{"compound": "a-InGaZnO₄ model prepared by cooling at 3 K/ps", "system": "O atom (bonded to 1 In, 1 Ga and 2 Zn; 3.78 Å from the defect) at interstitial H (charge +1; as a hydroxyl; nearest metals Zn at 2.3 Å, Ga at 2.4 Å, In at 2.5 Å, In at 2.8 Å and Zn at 3.0 Å)", "method": "DFT (r2SCAN)", "remark": "not checked against measurements; a learned potential made the glass; includes a lasting rearrangement of the glass; without the cell's charged background, about 0.2 eV higher per unit of positive charge; with the core hole its sign may differ", "initial-state O 1s core-level binding energy shift relative to the O average in the defect-free film [eV]": 0.07, "initial-state oxygen 1s core-electron binding energy minus that of the same atom without the defect [eV]": 0.04}